First-principles data

With RPBE ΔSCF on r2SCAN+rVV10 geometries, we obtain for a C atom (bonded to 3 H and B; C-B 1.64 Å) of intact adsorbed BMe3 on O-precovered Ru(0001) (0.25 ML, hcp sites, 2×2) (adsorbed at a surface density of 0.99 × 10¹⁴ per cm²) (remark: its lab check passed, but had no case like this) a C 1s binding energy (referenced to the Fermi level, calibrated to one measured line) of 282.73 eV. Calculations on Ta(NH)Br(ads) → TaNBr(ads) + H(ads) on ε-TaN(10-11) (N termination) with rev-vdW-DF2 yield a r(N···H) of the scissile bond in the transition structure of 1.30 Å, a ν‡ (magnitude of the imaginary frequency, fixed slab) of 1262 cm^-1, a net adsorbate charge at the transition state from Bader analysis of 0.07 e and a change in forward activation energy on including zero-point energy of -0.15 eV. Calculations on the reaction La* + Cl* + CH3COOH(g) → La(CH3COO)* + HCl(g) at a top La atom (originally bonded to 8 Cl) on (10-10) surface of LaCl3 (in-plane supercell area: 1.96 nm2) with rev-vdW-DF2//r2SCAN+rVV10 (remark: not checked against measurements) yield a reaction energy of the ligand's uptake of -0.38 eV. With r2SCAN on HSE06 geometries, we obtain for a Ge-vacancy complex (V_Si–Ge_Si) in c-Si (charge +1, spin 1/2, about Cs symmetry, nucleus: Si with 4 Si at 2.36 Å, 5.92 Å from the atom with the most spin, mean of 2 alike) (remark: sensitive to the k-mesh) a net spin within the atom's Voronoi cell of 0.015 electrons. Calculations on Zr(NMe2)4 adsorbed on a free sheet of graphene (0.77 intact molecules per nm²) with rev-vdW-DF2//r2SCAN+rVV10 (remark: not checked against measurements) yield an energy of adsorption, negative when adsorption is favorable of -0.64 eV. Calculations on the reaction MoCp(CO)(NO)* → MoCp(NO)* + CO* on Mo(110) with harmonic transition-state theory on RPBE//rev-vdW-DF2 yield a log10 k_fwd (s⁻¹) at 200 °C of 5.9, a log10 k_fwd (s⁻¹) at 300 °C of 7.2, a log10 k_fwd (s⁻¹) at 400 °C of 8.1 and a log10 kb (s⁻¹ per site, unit coverages) at 300 °C of 12.3. With r2SCAN+rVV10, we obtain for the band of the symmetric N-H stretch of hydrogen-bonded NH2 bonded to two Si (one mode per cell) at the reacting site after the step N-MoCl4* + NH3 → N-MoCl3(NH2)* + HCl (earlier: MoCl5 binds at N-H and loses Cl as HCl; one surface proton had also moved) on β-Si3N4(0001) (NH2: 6.0 nm⁻², NH: 6.0 nm⁻²) (slab model with a cell area of 1.5 nm²) (remark: such values missed their lab check in r2SCAN+rVV10; the product may have lower forms) a harmonic vibrational wavenumber ν̃ of 2971 cm^-1 and an ω_harm (D in place of H) of 2168 cm^-1. With DFT-HSE06, we obtain for Sc substituting for Si (Sc_Si) in quartz (SiO2) (#154) (μ_tot(q = 0) = 1 μB, μ_tot(q = -1) = 0 μB) (remark: other motions may carry the capture; the carrier moves to other atoms on the way, and a lower barrier may exist; such barriers missed their lab check, and real ones can be far lower) an Eb (Marcus), hole capture, q = -1 of 0.02 eV. Calculations on the elementary step (CH3)3CN* + O* → CH3C(CH2)(CH3)N* + OH* on W(110) with r2SCAN+rVV10//rev-vdW-DF2 (remark: not checked against measurements) yield a ΔrE for separately adsorbed species of 0.93 eV. With transition-state theory on r2SCAN+rVV10, we obtain for the reaction O-[C3H9Si]* + MoO2Cl2 → O-MoOCl2(O[C3H9Si])* at a full inhibitor layer of hexamethyldisilazane (bound by SiMe3(NHSiMe3) + H* → SiC3H9* + SiC3H11N; 2.7 per nm²) on amorphous Al2O3 surface bearing 7.2 OH groups per nm² (surface cell area 1.11 nm², p = 10 Pa) (remark: not checked against measurements; one patch of a glass that a learned potential made; the slab has a lower form; with estimated vibrations) a log10 of the prefactor of the reaction from the adsorbed state in s⁻¹ at 400 °C of 13.2 and a log10 of the first-order rate constant for reaction of the adsorbed species, in s⁻¹, at 400 °C of 2.0. Calculations on Cl loss from MoO2Cl2* to give MoO2Cl* and Cl* on the Si-terminated (112) facet of tetragonal-phase MoSi2 already carrying 12.1 O adatoms per nm² (periodic surface cell of 1.24 square nanometres) with RPBE//rev-vdW-DF2 (remark: the layer has a lower arrangement that the search missed; the saddle has no imaginary mode on a rigid slab; the surface itself rearranges; the layer rearranges into a higher form than its reference, and a lower one may exist; may include a further rebuilding of the surface; DFT didn't follow the whole path) yield an energy of the activated complex relative to the reactant in the gas phase of 2.74 eV. With r2SCAN+rVV10, we obtain for monoclinic P21/c Hf0.5Zr0.5O2 (epitaxial constraint: polar phase (001), biaxial strain -2%, orientation of lowest energy for this phase, 1 SQS, Hf16Zr16O64) (remark: not checked against measurements) a min(apc, bpc, cpc) of 4.939 Å, an intermediate pseudocubic lattice parameter of 5.145 Å and a maximum pseudocubic lattice parameter of 5.346 Å. Calculations on one Ne atom in hydrogenated amorphous silicon, with 10% H (modelled as H12Si108) (at one cell's lowest site, centred 2.24 Å from the nearest atom of the undisturbed glass, closest contact Ne to H 2.36 Å) with rev-vdW-DF2 on r2SCAN+rVV10 geometries (remark: not checked against measurements; a learned potential made the glass) yield an E_sol (vs. free gas, < 0 if bound) of 0.02 eV. With ωB97M-V/SMD//B3LYP-D4 with no outer waters, we obtain for the aqueous conversion of [Co(C5H8NO2)(H2O)4]⁺ (octahedral, quartet, ligand bound by 1 amine N and 1 carboxyl O) to [Co(C5H8NO2)(H2O)3]⁺ (trigonal bipyramidal, quartet, ligand bound by 1 amine N and 1 carboxyl O) (balanced by liquid water; ligand, in any protonation state: L-prolinate) (remark: not checked against measurements) a standard Gibbs energy change (ΔG°, 25 °C) of 17.4 kJ/mol. Calculations on gaseous BMe2(OtBu) (name: (tert-butoxy)dimethylborane) with binary-encounter-Bethe (BEB) theory on Hartree-Fock orbitals with an ωB97M-V threshold (remark: not checked against measurements) yield an ionization rate constant Kiz for Maxwellian electrons at Te = 2 eV of 2.3e-16 m³/s, an ionization rate constant Kiz for Maxwellian electrons at Te = 3 eV of 2.4e-15 m³/s, an ionization rate constant Kiz for Maxwellian electrons at Te = 5 eV of 1.9e-14 m³/s and an ionization rate constant Kiz for Maxwellian electrons at Te = 10 eV of 1.2e-13 m³/s. Calculations on the gas-phase reaction BMe2Br → BMeBr + Me with CCSD(T)//PBE0-D3(BJ) (remark: not checked against measurements) yield a bond strength as the dissociation enthalpy at T = 298 K of 433.4 kJ/mol. With LAK on r2SCAN geometries, we obtain for an O atom (bonded to 1 In and 3 Zn at 1.94 to 2.20 Å) in amorphous InGaZnO4 (defect-free, quenched sample 5) (remark: such values missed their lab check; a learned potential made the glass) a ¹⁷O quadrupole coupling constant (C_Q) of 3.24 MHz. With DFT-r2SCAN, we obtain for substitutional B on the Si site at the Si-terminated CoSi2(111)/β-Si3N4(0001) coincidence interface (lowest-energy site, one solute atom per 0.49 nm², 4:1 surface unit cell match, twist angle 0°, Si3N4 strain -1.2% and -1.2%) (remark: an idealized interface, with no sites tried inside the Si3N4) a closest B-Co separation at the solute atom of 2.02 Å, a closest B-Si separation at the solute atom of 2.16 Å, a net atomic charge of the B solute (Bader) of -0.54 e and a volume of the Voronoi polyhedron around the B solute of 10.1 Å3. With DFT-r2SCAN, we obtain for Cr substituting for Ga (Cr_Ga) in alpha-Ga2O3 a distance between Cr and its nearest neighbor O in the 0 charge state of 1.96 Å and an off-center displacement of Cr (charge state 0) of 0.09 Å. With r2SCAN + transition-state theory, we obtain for an O vacancy in amorphous Ga-Zn oxide (Ga:Zn = 1:5) (mean over sites) (remark: a learned potential made the glass; not checked against measurements) a common logarithm of the vacancy jump frequency in s⁻¹ over the lowest barrier, charge state +2, at 100 °C of 2.9, a common logarithm of the vacancy jump frequency in s⁻¹ over the lowest barrier, charge state +2, at 250 °C of 5.8 and a common logarithm of the vacancy jump frequency in s⁻¹ over the lowest barrier, charge state +2, at 400 °C of 7.5. Calculations on t-phase HfO2 (space group P42/nmc) (pinned to the (001) surface mesh of the polar phase at 0% biaxial strain, own lowest-energy film orientation) with DFT-PBEsol (remark: the same calculation in r2SCAN+rVV10 missed its lab check) yield a relative energy (polar Pca2_1 film = 0) of 80.2 meV per formula unit. Calculations on the gas-phase dissociation TaCl3Br⁺ → TaCl3⁺ + Br with ωB97M-V//ωB97X-D3(BJ) (remark: not checked against measurements) yield a dissociation energy D_0 of 4.01 eV. Calculations on an O atom (bonded to 1 In, 1 Ga and 2 Zn; to 1 In and 2 Zn without the defect; 2.93 Å from the defect) at interstitial H (charge -1; as H on metal; nearest metals Zn at 1.6 Å, Zn at 1.7 Å, Zn at 2.9 Å, Ga at 3.2 Å and In at 3.5 Å) in amorphous In-Ga-Zn-O (In:Ga:Zn = 1:1:4) with DFT-r2SCAN (remark: not checked against measurements; a learned potential made the glass; usually not the lowest form at this charge; includes a lasting rearrangement of the glass; without the cell's charged background, about 0.2 eV higher per unit of positive charge; with the core hole its sign may differ) yield an O 1s binding energy shift without final-state effects, relative to the O average in the defect-free film of 0.20 eV and an initial-state oxygen 1s core-electron binding energy minus that of the same atom without the defect of 0.75 eV. With B2GP-PLYP-D3(BJ)//ωB97X-D3(BJ), we obtain for the gas-phase dissociative ionization e⁻ + GaHMeCl → GaMeCl⁺ + H + 2 e⁻ (remark: not checked against measurements) a thermochemical onset at 0 K of 10.18 eV. Calculations on erbium-doped ZrO2 in the polar Pca2_1 phase, Er on 18.8% of cation sites with compensating V_O on 4.69% of O sites (unstressed, disorder represented by a single Zr26Er6O61 quasirandom cell) with DFT-r2SCAN (remark: not checked against measurements; the polar phase is strongly distorted; a more distorted form of the stress-free polar phase is lower) yield an average high-frequency dielectric constant ε∞ of 4.79. With HISS, we obtain for near-interfacial V_O in model 2 of an amorphous SiO2/InGaZnO4 bilayer, both layers amorphous (a-InGaZnO4 side, 0.5 Å from interface 1, local coordination 1 In + 1 Si + 1 Zn) (remark: one site in one model; shallow levels aren't counted; includes a wider rearrangement of the stack; a lower structure may be missing) a preferred charge state for a Fermi level at the valence band top of amorphous InGaZnO4 of 2 e and a stable charge state at the CBM of amorphous InGaZnO4 of 0.00 e. With rev-vdW-DF2//r2SCAN+rVV10, we obtain for the reaction Cl(surface) + HF(g) → F(surface) + HCl(g) on Si0.5Ge0.5(100)-(2×1), with one Cl on each dimer atom, after replacing 3.3 Cl per nm² by F (1.23 nm² cell) (remark: r2SCAN+rVV10 missed its lab check on metals; one random arrangement of the alloy) an avg. reaction energy, zero to current coverage of -0.13 eV and an incremental reaction energy, averaged from 1.6 per nm² up to this coverage of -0.13 eV. With DFT-r2SCAN, we obtain for an O atom (neighbours Zn at 1.99 Å (which has 4 O), In at 2.09 Å (5 O), In at 2.18 Å (6 O)) in amorphous indium zinc oxide with an atomic In:Zn ratio of 1:2 (defect-free, melt-quenched sample 1) (remark: not checked against measurements; a learned potential made the glass) an O 1s binding energy shift without final-state effects, relative to the O average in the defect-free film of -0.34 eV. Calculations on the aqueous conversion of [Ca(C2H3O2)(H2O)6]⁺ (dodecahedral, singlet, ligand bound by 2 carboxyl O) to [Ca(C2H3O2)(H2O)5]⁺ (pentagonal bipyramidal, singlet, ligand bound by 2 carboxyl O) (balanced by liquid water; ligand, in any protonation state: acetate) with r2SCAN-D4/SMD//B3LYP-D4 with no outer waters (remark: not checked against measurements) yield a standard Gibbs energy change (ΔG°, 25 °C) of -1.4 kJ/mol. Calculations on a periodic (111) heterostructure of alternating SrTiO3 and LaAlO3 perovskite layers (stress-free I-4 phase, 1/1 cation-plane repeat, referred to the pseudocubic cell with a ≤ b ≤ c) with r2SCAN+rVV10 (remark: not checked against measurements; its symmetry isn't settled) yield a lattice parameter along the a axis of 3.826 Å, a lattice parameter b of 3.826 Å, a cell length c of 3.851 Å, a V/f.u. of 56.37 Å3 and an average bond angle at the anions bridging octahedra of 171.7 deg. With r2SCAN+rVV10, we obtain for the 180° domain wall on (11-20) in wurtzite SiC (the armchair inversion boundary, at -4% biaxial strain across the polar axis) (remark: this method missed its lab check) an expansion normal to the domain wall of 2 pm. With HSE06 on r2SCAN geometries, we obtain for an In atom (neighbours O at 2.06, 2.10, 2.12, 2.27 and 2.42 Å; nearest metal In at 3.24 Å; 2.0 Å from the defect) at an O vacancy (charge +1; the missing O was bonded to 3 In; nearest metals In at 1.9 Å, In at 2.0 Å, In at 2.1 Å, In at 3.5 Å and In at 3.8 Å) in amorphous indium zinc oxide with an atomic In:Zn ratio of 5:1 (remark: a learned potential made the glass; it may ionize in a larger cell; this form is never the stable one in HSE06) a s contribution to the local spin moment in the PAW sphere of 0.037 electrons, an atomic p spin population (PAW sphere) of 0.024 electrons and a nd↑ − nd↓ in the atom's PAW sphere of 0.009 electrons.